tetragonal MnFe2Co3 (P4/mmm) | DFT-r2SCAN | largest atomic magnetic moment 3.34 Bohr magnetons | volume magnetization μ0M 2.37 T | abs(P(EF)) 80 % | energy change from FM to the most stable non-FM ordering 183 meV per magnetic atom
orthorhombic Ag2SnTe2Se (Cmc2_1) | r2SCAN+rVV10 | me* 0.07 mₑ
rhombohedral Li6CuIn12 (R-3) | r2SCAN+rVV10 | net magnetic moment μ 0.00 μ_B/atom
(111)-oriented cubic La3YO6 surface (Ia-3) | DFT-r2SCAN | surface energy γ 0.78 J/m^2
orthorhombic Y3AlO6 (Cmc2_1) | a learned potential, quasi-harmonic to first order, on a structure that the potential relaxed and DFT didn't | direction-averaged linear CTE at 300 K (MLIP) 7.6 ×10⁻⁶ K⁻¹ | linear thermal expansivity α averaged over 300–1000 K with a machine-learned force field 8.8 ×10⁻⁶ K⁻¹ | thermodynamic Grüneisen parameter at 300 K computed with a machine-learned interatomic potential 1.42 | αV KT (300 K, ML potential) 3.43 MPa/K | linear thermal expansion coefficient along the a axis at 300 K from a machine-learning potential 7.9 ×10⁻⁶ K⁻¹ | linear thermal expansion coefficient along the b axis at 300 K from a machine-learned potential 8.7 ×10⁻⁶ K⁻¹
monoclinic SbB3O6 (C2) | DFT-r2SCAN | atomic volume 11.0 Å³/atom
InAl2N3 (Cmc21) | r2SCAN+rVV10 | shear modulus G 103 GPa | E-modulus 261 GPa
monoclinic Ca2RuIrO6 (P2_1/c) | DFT-r2SCAN | K0 194 GPa